wurtzite-structure AlN containing 25 at.% zinc and 25 at.% hafnium relative to total cations, zero external stress, single Al24Zn12Hf12N48 SQS cell, concerted ferroelectric switching via layered hexagonal geometry by r2SCAN+rVV10 (remark: this method missed its lab check; real films switch at far lower fields) → intrinsic coercive field for forward switching, from the steepest slope of the energy path 14.0 MV/cm, ideal coercive field from the steepest point of the switching energy profile, backward 15.2 MV/cm
Gd-doped polar orthorhombic ZrO2 (Pca2₁) with Gd on 6.25% of cation sites and charge-compensating vacancies on 1.56% of O sites, uniform cation-plane-crossing switching path through Pbcm (oxygen crosses), (111) film, ε_biax = 0%, one quasirandom Zr30Gd2O63 cell by DFT (LDA) (remark: the same calculation in r2SCAN+rVV10 missed its lab check; real films switch at far lower fields) → intrinsic coercive field for forward switching, from the steepest slope of the energy path 16.5 MV/cm, ideal coercive field from the steepest point of the switching energy profile, backward 15.4 MV/cm
wurtzite-type Al0.67Sc0.33N with yttrium substituted on 2.08% of the cation sites, zero external stress, single Al31Sc16YN48 SQS cell, concerted ferroelectric switching via layered hexagonal geometry by DFT-r2SCAN (remark: the same calculation in r2SCAN+rVV10 missed its lab check; real films switch at far lower fields) → intrinsic coercive field for forward switching, from the steepest slope of the energy path 13.5 MV/cm, ideal coercive field from the steepest point of the switching energy profile, backward 13.9 MV/cm
Pca2₁ Hf0.5Zr0.5O2 with 6.25% Ti on the cation sites, (111)-oriented film at -2% epitaxial strain, biaxial, one Hf15Zr15Ti2O64 special quasirandom structure, uniform switching through the t-phase by DFT-r2SCAN (remark: the same calculation in r2SCAN+rVV10 missed its lab check; real films switch at far lower fields) → intrinsic coercive field for forward switching, from the steepest slope of the energy path 10.0 MV/cm, ideal coercive field from the steepest point of the switching energy profile, backward 9.0 MV/cm
polar orthorhombic (Pca21) Hf0.5Zr0.5O2 with Ce on 6.25% of the cation sites, (001) film at 0% biaxial strain, one quasi-random Hf15Zr15Ce2O64 cell, uniform polarization reversal with oxygen crossing the cation planes, through Pbcm by DFT (LDA) (remark: the same calculation in r2SCAN+rVV10 missed its lab check; real films switch at far lower fields) → intrinsic coercive field for forward switching, from the steepest slope of the energy path 17.0 MV/cm, ideal coercive field from the steepest point of the switching energy profile, backward 16.6 MV/cm
Sr-doped polar orthorhombic HfO2 (Pca2₁) with Sr on 3.12% of cation sites and charge-compensating vacancies on 1.56% of O sites, Hf31SrO63 SQS (one configuration), (001) film strained biaxially by 0%, collective polarization reversal with role reversal of polar and spacer layers by DFT (LDA) (remark: the same calculation in r2SCAN+rVV10 missed its lab check; real films switch at far lower fields) → intrinsic coercive field for forward switching, from the steepest slope of the energy path 16.3 MV/cm, ideal coercive field from the steepest point of the switching energy profile, backward 38.3 MV/cm
polar orthorhombic (Pca21) HfO2 with Y on 6.25% of the cation sites and Ta on 6.25% of the cation sites, stress-free, one quasi-random Hf28Y2Ta2O64 cell, uniform polarization reversal through the tetragonal structure by r2SCAN+rVV10 (remark: this method missed its lab check; real films switch at far lower fields) → intrinsic coercive field for forward switching, from the steepest slope of the energy path 16.3 MV/cm, ideal coercive field from the steepest point of the switching energy profile, backward 17.1 MV/cm
Pca2₁ ZrO2 with 6.25% Ti on the cation sites, Zr30Ti2O64 SQS (one configuration), (001) film strained biaxially by 0%, collective polarization reversal with role reversal of polar and spacer layers by DFT (LDA) (remark: the same calculation in r2SCAN+rVV10 missed its lab check; real films switch at far lower fields) → intrinsic coercive field for forward switching, from the steepest slope of the energy path 10.2 MV/cm, ideal coercive field from the steepest point of the switching energy profile, backward 10.2 MV/cm
Pca2_1 Hf0.5Zr0.5O2:(Al,Ga) with 3.12% Al and 3.12% Ga on the cation sublattice and 1.56% charge-compensating V_O on the O sublattice, zero external stress, single Hf15Zr15AlGaO63 SQS cell, concerted ferroelectric switching via tetragonal geometry by DFT-r2SCAN (remark: the same calculation in r2SCAN+rVV10 missed its lab check; the tetragonal structure is distorted; real films switch at far lower fields) → intrinsic coercive field for forward switching, from the steepest slope of the energy path 8.5 MV/cm, ideal coercive field from the steepest point of the switching energy profile, backward 5.5 MV/cm
polar orthorhombic (Pca21) ZrO2 with Ce on 6.25% of the cation sites, (111) film at +3% biaxial strain, one quasi-random Zr30Ce2O64 cell, uniform polarization reversal through the tetragonal structure by DFT-r2SCAN (remark: the same calculation in r2SCAN+rVV10 missed its lab check; probably an upper bound; the tetragonal structure is distorted; real films switch at far lower fields) → intrinsic coercive field for forward switching, from the steepest slope of the energy path 2.4 MV/cm, ideal coercive field from the steepest point of the switching energy profile, backward 2.0 MV/cm
polar orthorhombic (Pca21) Hf0.5Zr0.5O2 with Al on 6.25% of the cation sites and compensating vacancies on 1.56% of the O sites, (111) film at +2% biaxial strain, one quasi-random Hf15Zr15Al2O63 cell, uniform polarization reversal with oxygen crossing the cation planes, through Pbcm by r2SCAN+rVV10 (remark: this method missed its lab check; real films switch at far lower fields) → intrinsic coercive field for forward switching, from the steepest slope of the energy path 14.0 MV/cm, ideal coercive field from the steepest point of the switching energy profile, backward 16.2 MV/cm
polar orthorhombic (Pca21) HfO2 with Lu on 6.25% of the cation sites and Nb on 6.25% of the cation sites, zero stress, single Hf28Lu2Nb2O64 SQS cell, homogeneous polarization switching with polar and spacer layers interchanged by DFT (LDA) (remark: the same calculation in r2SCAN+rVV10 missed its lab check; another path to the same state is lower; real films switch at far lower fields) → intrinsic coercive field for forward switching, from the steepest slope of the energy path 19.8 MV/cm, ideal coercive field from the steepest point of the switching energy profile, backward 19.5 MV/cm
Pca2₁ HfO2 with 6.25% Ti on the cation sites, uniform cation-plane-crossing switching path through Pbcm (oxygen crosses), (111) film, ε_biax = -1%, one quasirandom Hf30Ti2O64 cell by DFT (LDA) (remark: the same calculation in r2SCAN+rVV10 missed its lab check; real films switch at far lower fields) → intrinsic coercive field for forward switching, from the steepest slope of the energy path 18.3 MV/cm, ideal coercive field from the steepest point of the switching energy profile, backward 18.2 MV/cm
wurtzite AlN with oxygen substituted on 12.5% of anion sites and a compensating cation-vacancy concentration of 4.17% of cation sites, Al46N42O6 cell at zero stress, uniform ferroelectric switching through the h-BN-like structure by DFT-PBEsol (remark: the same calculation in r2SCAN+rVV10 missed its lab check; real films switch at far lower fields) → intrinsic coercive field for forward switching, from the steepest slope of the energy path 25.2 MV/cm, ideal coercive field from the steepest point of the switching energy profile, backward 25.2 MV/cm
wurtzite-structure AlN containing 12.5 at.% magnesium and 12.5 at.% silicon relative to total cations, zero external stress, single Al36Mg6Si6N48 SQS cell, concerted ferroelectric switching via layered hexagonal geometry by r2SCAN+rVV10 (remark: this method missed its lab check; real films switch at far lower fields) → intrinsic coercive field for forward switching, from the steepest slope of the energy path 31.8 MV/cm, ideal coercive field from the steepest point of the switching energy profile, backward 31.7 MV/cm
Pca2₁ HfO2 with an uncompensated oxygen-vacancy concentration of 6.25% of the O sublattice, Hf32O60 simulation cell under stress-free conditions, homogeneous 180° switching with the roles of the ferroelectric and spacer layers reversed by DFT (LDA) (remark: the same calculation in r2SCAN+rVV10 missed its lab check; real films switch at far lower fields) → intrinsic coercive field for forward switching, from the steepest slope of the energy path 18.0 MV/cm, ideal coercive field from the steepest point of the switching energy profile, backward 12.0 MV/cm